wurtzite zinc monoxide, density: 18, kelvin: 300, masses: electron 0.2 hole 2.94 by the equilibrium of acceptors and holes -> Fermi level relative to the VBM at 300 K 0.44 eV, degree of dopant compensation by native defects 0.0 %
Mg3ZnO4 (I4/mmm), density: 18, kelvin: 300, masses: electron 0.34 hole 3.21 by the equilibrium of free and self-trapped holes -> Fermi level relative to the VBM at 300 K 0.26 eV, degree of dopant compensation by native defects 99 %